DFT results

crystal; system; theory; remark; result
β-Si3N4(0001) with 6.0 OH and 6.0 NH per nm², carrying the product of Mo(CO)6 → Mo(CO)5* + CO; reaction Mo(CO)5* + H2 → Mo(CO)4(H2)* + CO, 1.50 nm² cell; r²SCAN+rVV10; the slab has a lower form; "partial charge of the reacting Mo atom at the transition state from Bader analysis 1.40 e; partial charge of the reacting C atom at the transition state from Bader analysis 1.17 e"
clean (110) surface of molybdenum; "reaction AcOH → C2H3O2* + H* (by C-H scission; AcOH = acetic acid), 1.12 nm² cell"; r²SCAN+rVV10; -; "partial charge of the reacting Mo atom at the transition state from Bader analysis 0.27 e; partial charge of the reacting C atom at the transition state from Bader analysis -0.12 e; partial charge of the reacting H atom at the transition state from Bader analysis -0.20 e"
bare W(110); "reaction Mo(NtBu)2(NMe2)2 → Mo(NtBu)2(NMe2)* + NMe2* (Mo(NtBu)2(NMe2)2 = bis(tert-butylimido)bis(dimethylamido)molybdenum) at a full inhibitor layer of trimethoxy(propyl)silane (bound by Si(nPr)(OMe)3 → SiC5H13O2* + CH2O* + ½ H2; 2.0 per nm²), less one molecule per cell,, 1.48 nm² cell"; r²SCAN+rVV10; "an unconfirmed saddle; the reference layer relaxed to a lower form"; "partial charge of the reacting Mo atom at the transition state from Bader analysis 1.69 e; partial charge of the reacting N atom at the transition state from Bader analysis -1.21 e"
amorphous SiO₂ surface bearing 4.1 OH groups per nm²; "reaction O-H* + (O)2MoCl3* → (O)3MoCl2* + HCl (later ligand exchange; following O-H* + MoCl5 → O-MoCl4* + HCl and then O-H* + O-MoCl4* → (O)2MoCl3* + HCl; the grafted Mo is bonded to two O of the surface), 1.45 nm² cell"; r²SCAN+rVV10; one patch of a glass that a learned potential made; "QTAIM (Bader) charge of the reacting Mo atom at the transition state 2.40 e; QTAIM (Bader) charge of the reacting Cl atom at the transition state -0.49 e"